First-principles data

Task: estimate the r2SCAN shifted to the HSE06 gap+SOC result for Na2LiBiBr6 [R3].
Answer: onset of direct absorption at 1 per μm 3.32 eV, computed onset above band gap 0.04 eV, onset of direct absorption at 10 per μm 3.32 eV, direct absorption at 589 nm 0.00 per μm and efficiency of an ideal solar cell 0.5 μm thick by direct absorption 2.1 %

Task: estimate the r2SCAN+rVV10 shifted to the HSE06 gap result for C2H6AlCl3Se [Pbcm].
Answer: onset of direct absorption at 1 per μm 6.18 eV, computed onset above band gap 0.20 eV, onset of direct absorption at 10 per μm 6.92 eV, direct absorption at 589 nm 0.00 per μm and efficiency of an ideal solar cell 0.5 μm thick by direct absorption 0.0 %

Q: What does r2SCAN shifted to the HSE06 gap give for Sr2Zn(OH)6 (strontium hexahydroxozincate) [P21/c]?
A: The onset of direct absorption at 1 per μm is 6.31 eV, the computed onset above band gap is 0.85 eV, the onset of direct absorption at 10 per μm is 6.94 eV, the direct absorption at 589 nm is 0.00 per μm and the efficiency of an ideal solar cell 0.5 μm thick by direct absorption is 0.0 %.

Q: What does r2SCAN+U shifted to the HSE06 gap give for Na2CaNiF6 [P21/c]?
A: The onset of direct absorption at 1 per μm is 8.13 eV, the computed onset above band gap is 1.54 eV, the onset of direct absorption at 10 per μm is 8.35 eV, the direct absorption at 589 nm is 0.00 per μm and the efficiency of an ideal solar cell 0.5 μm thick by direct absorption is 0.0 %.